Calculated properties

Calculations on W2SeTe3 [P-3m1] (P-3m1 order with 5% unlike pairs) with PBE+D3(BJ) yield a density of 9.933 g/cm3, a mean distance to the closest neighbouring atom of 2.665 Å, a lattice parameter a of 3.443 Å and a cell length c of 27.02 Å.
Calculations on LiScNb2O6 [No. 123] with PBE yield a density of 4.422 g/cm3, a mean distance to the closest neighbouring atom of 2.140 Å, a lattice parameter a of 3.978 Å, a cell length c of 7.919 Å and a ⟨dNN⟩ (Li site, 12-fold coordination) of 2.882 Å.
Calculations on HfMoO4 [No. 4] with r²SCAN yield a density of 8.609 g/cm3, a mean distance to the closest neighbouring atom of 2.048 Å, a lattice parameter a of 5.028 Å, a lattice constant b of 5.041 Å, a cell length c of 5.257 Å and an angle β between the conventional lattice vectors a and c of 101.5 deg.
Calculations on ordered HfSn0.5Si0.5O4 [No. 71] with r²SCAN yield a density of 7.882 g/cm3, a mean distance to the closest neighbouring atom of 1.912 Å, a lattice parameter a of 6.553 Å, a lattice constant b of 6.592 Å and a cell length c of 12.32 Å.
With PBEsol, we obtain for ordered W0.5Mo0.5N [No. 164] (remark: doubtful: the cells may differ in a second way, such as a distortion that only some of them made, so their differences needn't come from the stated change) a density of 12.96 g/cm3 and a mean distance to the closest neighbouring atom of 2.163 Å.
With r²SCAN, we obtain for Sc3HfCu8 [No. 160] a density of 7.725 g/cm3, a mean distance to the closest neighbouring atom of 2.596 Å, a lattice parameter a of 4.989 Å, a cell length c of 24.59 Å and a ⟨dNN⟩ (Cu site, 6-fold coordination) of 2.499 Å.
With PBE, we obtain for Ti2PtCu [No. 123] a density of 9.625 g/cm3, a mean distance to the closest neighbouring atom of 2.700 Å, a lattice parameter a of 3.212 Å, a cell length c of 5.924 Å and a ⟨dNN⟩ (Ti site, 14-fold coordination) of 2.891 Å.
With PBE, we obtain for Al2Ti [No. 71] a density of 3.441 g/cm3, a mean distance to the closest neighbouring atom of 2.781 Å, a lattice parameter a of 2.818 Å, a lattice constant b of 3.747 Å, a cell length c of 9.309 Å and a ⟨dNN⟩ (Ti site, 12-fold coordination) of 2.870 Å. In experiments on Al2Ti (I41/amd), the density is 3.512 g/cm³ (X-ray density).
Calculations on Ga4S3Se3 [P2/m] with r2SCAN+D3(BJ) yield a density of 4.919 g/cm3, a mean distance to the closest neighbouring atom of 2.434 Å, a lattice parameter a of 6.259 Å, a lattice constant b of 3.608 Å, a cell length c of 9.150 Å and an angle β between the conventional lattice vectors a and c of 91.07 deg.
Calculations on ZrTiN2 [R-3m] with PBE yield a density of 6.369 g/cm3, a mean distance to the closest neighbouring atom of 2.193 Å, a lattice parameter a of 3.139 Å, a cell length c of 15.31 Å and a ⟨dNN⟩ (Ti site, 6-fold coordination) of 2.167 Å.
With PBEsol, we obtain for MoMn [No. 65] a density of 9.486 g/cm3, a mean distance to the closest neighbouring atom of 2.546 Å, a lattice parameter a of 3.068 Å, a lattice constant b of 4.237 Å, a cell length c of 4.064 Å and a ⟨dNN⟩ (Mo site, 14-fold coordination) of 2.752 Å.
Calculations on PbCdTe2 [No. 123] with PBEsol yield a density of 7.902 g/cm3, a mean distance to the closest neighbouring atom of 3.107 Å, a lattice parameter a of 4.409 Å, a cell length c of 6.215 Å and a ⟨dNN⟩ (Te site, 6-fold coordination) of 3.114 Å.